First-principles data

4H-SiC (P63mc), S on C's site next to Ti on Si's site, in its lowest form at each charge by hybrid DFT (HSE06) (remark: not checked against measurements) → change in formation energy at a hydrostatic volume change of -1.5% (charge +1, Fermi level at the valence band top) 320 meV, change in formation energy at a hydrostatic volume change of +1.5% (charge +1, Fermi level at the valence band top) -313 meV, change in formation energy at -2% biaxial strain in the (001) plane (charge +1, Fermi level at the valence band top) 1114 meV, change in formation energy at +2% biaxial strain in the (001) plane (charge +1, Fermi level at the valence band top) -905 meV, change in formation energy at -1% strain under uniaxial stress along [100] in the most favourable orientation (charge +1, Fermi level at the valence band top) 253 meV, change in formation energy at +1% strain under uniaxial stress along [100] in the most favourable orientation (charge +1, Fermi level at the valence band top) -179 meV
cadmium(II) telluride, sodium incorporated on the cadmium sublattice (NaCd), minimum-energy configuration at every charge state by hybrid DFT (HSE06) (remark: not checked against measurements) → change in formation energy at a hydrostatic volume change of -1.5% (charge -1, Fermi level at the valence band top) 27 meV, change in formation energy at a hydrostatic volume change of +1.5% (charge -1, Fermi level at the valence band top) -30 meV, change in formation energy at -2% biaxial strain in the (001) plane (charge -1, Fermi level at the valence band top) -39 meV, change in formation energy at +2% biaxial strain in the (001) plane (charge -1, Fermi level at the valence band top) -128 meV, change in formation energy at -1% strain under uniaxial stress along [110] (charge -1, Fermi level at the valence band top) -35 meV, change in formation energy at +1% strain under uniaxial stress along [110] (charge -1, Fermi level at the valence band top) -32 meV
monoclinic ZrO2 (P21/c), Al on Zr's site next to La on Zr's site, in its lowest form at each charge by hybrid DFT (HSE06) (remark: not checked against measurements) → change in formation energy at a hydrostatic volume change of -1.5% (charge -2, Fermi level at the valence band top) 171 meV, change in formation energy at a hydrostatic volume change of +1.5% (charge -2, Fermi level at the valence band top) -143 meV, change in formation energy at -2% biaxial strain in the (001) plane (charge -2, Fermi level at the valence band top) 275 meV, change in formation energy at +2% biaxial strain in the (001) plane (charge -2, Fermi level at the valence band top) -238 meV, change in formation energy at -1% strain under uniaxial stress along [100] (charge -2, Fermi level at the valence band top) 120 meV, change in formation energy at +1% strain under uniaxial stress along [100] (charge -2, Fermi level at the valence band top) -120 meV
indium monophosphide, beryllium–silicon complex (BeIn–SiIn), minimum-energy configuration at every charge state by hybrid DFT (HSE06) → change in formation energy at a hydrostatic volume change of -1.5% (charge 0) -278 meV, change in formation energy at a hydrostatic volume change of +1.5% (charge 0) 264 meV, change in formation energy at -2% biaxial strain in the (001) plane in the most favourable orientation (charge 0) -355 meV, change in formation energy at +2% biaxial strain in the (001) plane in the most favourable orientation (charge 0) 324 meV, change in formation energy at -1% strain under uniaxial stress along [110] in the most favourable orientation (charge 0) -87 meV, change in formation energy at +1% strain under uniaxial stress along [110] in the most favourable orientation (charge 0) 79 meV
theta-Al2O3 (C2/m), Ga on Al's site next to N on O's site, in its lowest form at each charge by hybrid DFT (HSE06) (remark: not checked against measurements) → change in formation energy at a hydrostatic volume change of -1.5% (charge +1, Fermi level at the valence band top) 118 meV, change in formation energy at a hydrostatic volume change of +1.5% (charge +1, Fermi level at the valence band top) -115 meV, change in formation energy at -2% biaxial strain in the (001) plane (charge +1, Fermi level at the valence band top) 537 meV, change in formation energy at +2% biaxial strain in the (001) plane (charge +1, Fermi level at the valence band top) -515 meV, change in formation energy at -1% strain under uniaxial stress along [100] (charge +1, Fermi level at the valence band top) 146 meV, change in formation energy at +1% strain under uniaxial stress along [100] (charge +1, Fermi level at the valence band top) -143 meV
β-Ga2O3 (C2/m), Mg on Ga's site next to S on O's site, in its lowest form at each charge by hybrid DFT (HSE06) (remark: not checked against measurements) → change in formation energy at a hydrostatic volume change of -1.5% (charge +3, Fermi level at the valence band top) 298 meV, change in formation energy at a hydrostatic volume change of +1.5% (charge +3, Fermi level at the valence band top) -304 meV, change in formation energy at -2% biaxial strain in the (001) plane (charge +3, Fermi level at the valence band top) 231 meV, change in formation energy at +2% biaxial strain in the (001) plane (charge +3, Fermi level at the valence band top) 50 meV, change in formation energy at -1% strain under uniaxial stress along [100] (charge +3, Fermi level at the valence band top) -26 meV, change in formation energy at +1% strain under uniaxial stress along [100] (charge +3, Fermi level at the valence band top) 32 meV
elemental silicon, gold–oxygen complex (Au$_{Si}$–O$_{i}$), minimum-energy configuration at every charge state by hybrid DFT (HSE06) → change in formation energy at a hydrostatic volume change of -1.5% (charge +1, Fermi level at the valence band top) 126 meV, change in formation energy at a hydrostatic volume change of +1.5% (charge +1, Fermi level at the valence band top) -123 meV, change in formation energy at -2% biaxial strain in the (001) plane in the most favourable orientation (charge +1, Fermi level at the valence band top) -64 meV, change in formation energy at +2% biaxial strain in the (001) plane in the most favourable orientation (charge +1, Fermi level at the valence band top) -212 meV, change in formation energy at -1% strain under uniaxial stress along [110] in the most favourable orientation (charge +1, Fermi level at the valence band top) -5 meV, change in formation energy at +1% strain under uniaxial stress along [110] in the most favourable orientation (charge +1, Fermi level at the valence band top) -120 meV
red copper oxide (Pn$\bar{3}$m, cubic), nitrogen–nitrogen complex (NO–NO), minimum-energy configuration at every charge state by hybrid DFT (HSE06) (remark: the supercell may bias an open shell's anisotropy; not checked against measurements) → change in formation energy at a hydrostatic volume change of -1.5% (charge -1, Fermi level at the valence band top) -43 meV, change in formation energy at a hydrostatic volume change of +1.5% (charge -1, Fermi level at the valence band top) 43 meV, change in formation energy at -2% biaxial strain in the (001) plane in the most favourable orientation (charge -1, Fermi level at the valence band top) -103 meV, change in formation energy at +2% biaxial strain in the (001) plane in the most favourable orientation (charge -1, Fermi level at the valence band top) -139 meV, change in formation energy at -1% strain under uniaxial stress along [110] in the most favourable orientation (charge -1, Fermi level at the valence band top) -31 meV, change in formation energy at +1% strain under uniaxial stress along [110] in the most favourable orientation (charge -1, Fermi level at the valence band top) -24 meV
bixbyite diindium trioxide, molybdenum–nitrogen complex (MoIn–NO), minimum-energy configuration at every charge state by hybrid DFT (HSE06) (remark: the supercell may bias an open shell's anisotropy; not checked against measurements) → change in formation energy at a hydrostatic volume change of -1.5% (charge +1, Fermi level at the valence band top) -62 meV, change in formation energy at a hydrostatic volume change of +1.5% (charge +1, Fermi level at the valence band top) 59 meV, change in formation energy at -2% biaxial strain in the (001) plane in the most favourable orientation (charge +1, Fermi level at the valence band top) -77 meV, change in formation energy at +2% biaxial strain in the (001) plane in the most favourable orientation (charge +1, Fermi level at the valence band top) 64 meV, change in formation energy at -1% strain under uniaxial stress along [110] in the most favourable orientation (charge +1, Fermi level at the valence band top) -20 meV, change in formation energy at +1% strain under uniaxial stress along [110] in the most favourable orientation (charge +1, Fermi level at the valence band top) 2 meV
baddeleyite-type hafnium(IV) oxide, calcium–hydrogen complex (Ca$_{Hf}$–H$_{i}$), minimum-energy configuration at every charge state by hybrid DFT (HSE06) (remark: not checked against measurements) → change in formation energy at a hydrostatic volume change of -1.5% (charge -1, Fermi level at the valence band top) 166 meV, change in formation energy at a hydrostatic volume change of +1.5% (charge -1, Fermi level at the valence band top) -159 meV, change in formation energy at -2% biaxial strain in the (001) plane (charge -1, Fermi level at the valence band top) 407 meV, change in formation energy at +2% biaxial strain in the (001) plane (charge -1, Fermi level at the valence band top) -357 meV, change in formation energy at -1% strain under uniaxial stress along [100] (charge -1, Fermi level at the valence band top) 112 meV, change in formation energy at +1% strain under uniaxial stress along [100] (charge -1, Fermi level at the valence band top) -116 meV
cubic yttrium sesquioxide (Ia$\bar{3}$, cubic), calcium–silicon complex (CaY–SiY), minimum-energy configuration at every charge state by hybrid DFT (HSE06) (remark: the pair may not be bound; not checked against measurements) → change in formation energy at a hydrostatic volume change of -1.5% (charge -2, Fermi level at the valence band top) 51 meV, change in formation energy at a hydrostatic volume change of +1.5% (charge -2, Fermi level at the valence band top) -64 meV, change in formation energy at -2% biaxial strain in the (001) plane in the most favourable orientation (charge -2, Fermi level at the valence band top) -42 meV, change in formation energy at +2% biaxial strain in the (001) plane in the most favourable orientation (charge -2, Fermi level at the valence band top) -262 meV, change in formation energy at -1% strain under uniaxial stress along [110] in the most favourable orientation (charge -2, Fermi level at the valence band top) -76 meV, change in formation energy at +1% strain under uniaxial stress along [110] in the most favourable orientation (charge -2, Fermi level at the valence band top) -106 meV
diamond (carbon), arsenic–beryllium complex (AsC–BeC), minimum-energy configuration at every charge state by hybrid DFT (HSE06) → change in formation energy at a hydrostatic volume change of -1.5% (charge -1, Fermi level at the valence band top) 612 meV, change in formation energy at a hydrostatic volume change of +1.5% (charge -1, Fermi level at the valence band top) -602 meV, change in formation energy at -2% biaxial strain in the (001) plane in the most favourable orientation (charge -1, Fermi level at the valence band top) 1296 meV, change in formation energy at +2% biaxial strain in the (001) plane in the most favourable orientation (charge -1, Fermi level at the valence band top) -1660 meV, change in formation energy at -1% strain under uniaxial stress along [110] in the most favourable orientation (charge -1, Fermi level at the valence band top) 282 meV, change in formation energy at +1% strain under uniaxial stress along [110] in the most favourable orientation (charge -1, Fermi level at the valence band top) -434 meV
tetragonal rutile tin(IV) oxide, indium–indium complex (InSn–InSn), minimum-energy configuration at every charge state by hybrid DFT (HSE06) (remark: the pair may not be bound; not checked against measurements) → change in formation energy at a hydrostatic volume change of -1.5% (charge -2, Fermi level at the valence band top) 202 meV, change in formation energy at a hydrostatic volume change of +1.5% (charge -2, Fermi level at the valence band top) -199 meV, change in formation energy at -2% biaxial strain in the (001) plane (charge -2, Fermi level at the valence band top) 323 meV, change in formation energy at +2% biaxial strain in the (001) plane (charge -2, Fermi level at the valence band top) -288 meV, change in formation energy at -1% strain under uniaxial stress along [100] in the most favourable orientation (charge -2, Fermi level at the valence band top) 36 meV, change in formation energy at +1% strain under uniaxial stress along [100] in the most favourable orientation (charge -2, Fermi level at the valence band top) -30 meV
β-trisilicon tetranitride (P6$_3$/m, hexagonal), magnesium–phosphorus complex (MgSi–PSi), minimum-energy configuration at every charge state by hybrid DFT (HSE06) (remark: the supercell may bias an open shell's anisotropy; not checked against measurements) → change in formation energy at a hydrostatic volume change of -1.5% (charge +1, Fermi level at the valence band top) 157 meV, change in formation energy at a hydrostatic volume change of +1.5% (charge +1, Fermi level at the valence band top) -161 meV, change in formation energy at -2% biaxial strain in the (001) plane (charge +1, Fermi level at the valence band top) 290 meV, change in formation energy at +2% biaxial strain in the (001) plane (charge +1, Fermi level at the valence band top) -385 meV, change in formation energy at -1% strain under uniaxial stress along [100] in the most favourable orientation (charge +1, Fermi level at the valence band top) 19 meV, change in formation energy at +1% strain under uniaxial stress along [100] in the most favourable orientation (charge +1, Fermi level at the valence band top) -75 meV
α-quartz silicon(IV) oxide, boron–lithium complex (B$_{Si}$–Li$_{i}$), minimum-energy configuration at every charge state by hybrid DFT (HSE06) (remark: not checked against measurements) → change in formation energy at a hydrostatic volume change of -1.5% (charge 0) -34 meV, change in formation energy at a hydrostatic volume change of +1.5% (charge 0) 34 meV, change in formation energy at -2% biaxial strain in the (001) plane (charge 0) -54 meV, change in formation energy at +2% biaxial strain in the (001) plane (charge 0) 56 meV, change in formation energy at -1% strain under uniaxial stress along [100] in the most favourable orientation (charge 0) -18 meV, change in formation energy at +1% strain under uniaxial stress along [100] in the most favourable orientation (charge 0) 3 meV
hafnium zirconate (Pc, monoclinic), lanthanum–strontium complex (LaZr–SrHf), alloy with ordered site occupancies, energetically preferred defect structure taken separately for each charge by hybrid DFT (HSE06) (remark: not checked against measurements) → change in formation energy at a hydrostatic volume change of -1.5% (charge -1, Fermi level at the valence band top) 587 meV, change in formation energy at a hydrostatic volume change of +1.5% (charge -1, Fermi level at the valence band top) -566 meV, change in formation energy at -2% biaxial strain in the (001) plane (charge -1, Fermi level at the valence band top) 933 meV, change in formation energy at +2% biaxial strain in the (001) plane (charge -1, Fermi level at the valence band top) -902 meV, change in formation energy at -1% strain under uniaxial stress along [100] (charge -1, Fermi level at the valence band top) 72 meV, change in formation energy at +1% strain under uniaxial stress along [100] (charge -1, Fermi level at the valence band top) -77 meV
wurtzite beryllium monoxide, boron–hydrogen complex (B$_{Be}$–H$_{i}$), minimum-energy configuration at every charge state by hybrid DFT (HSE06) (remark: not checked against measurements) → change in formation energy at a hydrostatic volume change of -1.5% (charge 0) 90 meV, change in formation energy at a hydrostatic volume change of +1.5% (charge 0) -89 meV, change in formation energy at -2% biaxial strain in the (001) plane (charge 0) 201 meV, change in formation energy at +2% biaxial strain in the (001) plane (charge 0) -231 meV, change in formation energy at -1% strain under uniaxial stress along [100] in the most favourable orientation (charge 0) -6 meV, change in formation energy at +1% strain under uniaxial stress along [100] in the most favourable orientation (charge 0) -65 meV
magnesium monoxide, gallium–vacancy complex (GaMg–VO), minimum-energy configuration at every charge state by hybrid DFT (HSE06) (remark: the supercell may bias an open shell's anisotropy; not checked against measurements) → change in formation energy at a hydrostatic volume change of -1.5% (charge 0) 109 meV, change in formation energy at a hydrostatic volume change of +1.5% (charge 0) -113 meV, change in formation energy at -2% biaxial strain in the (001) plane in the most favourable orientation (charge 0) 150 meV, change in formation energy at +2% biaxial strain in the (001) plane in the most favourable orientation (charge 0) -298 meV, change in formation energy at -1% strain under uniaxial stress along [110] in the most favourable orientation (charge 0) 35 meV, change in formation energy at +1% strain under uniaxial stress along [110] in the most favourable orientation (charge 0) -69 meV
zircon-type hafnium(IV) silicate, phosphorus–yttrium complex (PSi–YHf), minimum-energy configuration at every charge state by hybrid DFT (HSE06) (remark: not checked against measurements) → change in formation energy at a hydrostatic volume change of -1.5% (charge -2, Fermi level at the valence band top) 303 meV, change in formation energy at a hydrostatic volume change of +1.5% (charge -2, Fermi level at the valence band top) -315 meV, change in formation energy at -2% biaxial strain in the (001) plane (charge -2, Fermi level at the valence band top) 389 meV, change in formation energy at +2% biaxial strain in the (001) plane (charge -2, Fermi level at the valence band top) -416 meV, change in formation energy at -1% strain under uniaxial stress along [100] in the most favourable orientation (charge -2, Fermi level at the valence band top) 86 meV, change in formation energy at +1% strain under uniaxial stress along [100] in the most favourable orientation (charge -2, Fermi level at the valence band top) -95 meV
aluminium nitride, scandium–titanium complex (ScAl–TiAl), minimum-energy configuration at every charge state by hybrid DFT (HSE06) (remark: not checked against measurements) → change in formation energy at a hydrostatic volume change of -1.5% (charge -1, Fermi level at the valence band top) 266 meV, change in formation energy at a hydrostatic volume change of +1.5% (charge -1, Fermi level at the valence band top) -263 meV, change in formation energy at -2% biaxial strain in the (001) plane (charge -1, Fermi level at the valence band top) 970 meV, change in formation energy at +2% biaxial strain in the (001) plane (charge -1, Fermi level at the valence band top) -1005 meV, change in formation energy at -1% strain under uniaxial stress along [100] in the most favourable orientation (charge -1, Fermi level at the valence band top) 173 meV, change in formation energy at +1% strain under uniaxial stress along [100] in the most favourable orientation (charge -1, Fermi level at the valence band top) -185 meV
wurtzite ZnO (P63mc), Al on Zn's site next to N on O's site, in its lowest form at each charge by hybrid DFT (HSE06) (remark: not checked against measurements) → change in formation energy at a hydrostatic volume change of -1.5% (charge 0) -49 meV, change in formation energy at a hydrostatic volume change of +1.5% (charge 0) 47 meV, change in formation energy at -2% biaxial strain in the (001) plane (charge 0) -64 meV, change in formation energy at +2% biaxial strain in the (001) plane (charge 0) 74 meV, change in formation energy at -1% strain under uniaxial stress along [100] in the most favourable orientation (charge 0) -10 meV, change in formation energy at +1% strain under uniaxial stress along [100] in the most favourable orientation (charge 0) 10 meV
cubic BAs (F-43m), Si on B's site next to Si on B's site, in its lowest form at each charge by hybrid DFT (HSE06) (remark: the pair may not be bound; not checked against measurements) → change in formation energy at a hydrostatic volume change of -1.5% (charge +2, Fermi level at the valence band top) 390 meV, change in formation energy at a hydrostatic volume change of +1.5% (charge +2, Fermi level at the valence band top) -378 meV, change in formation energy at -2% biaxial strain in the (001) plane in the most favourable orientation (charge +2, Fermi level at the valence band top) 998 meV, change in formation energy at +2% biaxial strain in the (001) plane in the most favourable orientation (charge +2, Fermi level at the valence band top) -383 meV, change in formation energy at -1% strain under uniaxial stress along [110] in the most favourable orientation (charge +2, Fermi level at the valence band top) 320 meV, change in formation energy at +1% strain under uniaxial stress along [110] in the most favourable orientation (charge +2, Fermi level at the valence band top) -99 meV
gallium monoarsenide, chromium incorporated on the gallium sublattice (CrGa), minimum-energy configuration at every charge state by hybrid DFT (HSE06) → change in formation energy at a hydrostatic volume change of -1.5% (charge 0) 8 meV, change in formation energy at a hydrostatic volume change of +1.5% (charge 0) -9 meV, change in formation energy at -2% biaxial strain in the (001) plane in the most favourable orientation (charge 0) -113 meV, change in formation energy at +2% biaxial strain in the (001) plane in the most favourable orientation (charge 0) -90 meV, change in formation energy at -1% strain under uniaxial stress along [110] in the most favourable orientation (charge 0) -17 meV, change in formation energy at +1% strain under uniaxial stress along [110] in the most favourable orientation (charge 0) -55 meV
gallium mononitride, arsenic–cadmium complex (AsN–CdGa), minimum-energy configuration at every charge state by hybrid DFT (HSE06) (remark: not checked against measurements) → change in formation energy at a hydrostatic volume change of -1.5% (charge +1, Fermi level at the valence band top) 440 meV, change in formation energy at a hydrostatic volume change of +1.5% (charge +1, Fermi level at the valence band top) -429 meV, change in formation energy at +2% biaxial strain in the (001) plane (charge +1, Fermi level at the valence band top) -1151 meV, change in formation energy at -1% strain under uniaxial stress along [100] in the most favourable orientation (charge +1, Fermi level at the valence band top) 263 meV, change in formation energy at +1% strain under uniaxial stress along [100] in the most favourable orientation (charge +1, Fermi level at the valence band top) -191 meV